First-principles data

When ZnInAsTe in I2_12_12_1, no. 24 is calculated with r2SCAN+rVV10, the V/N is 28 Å^3/atom.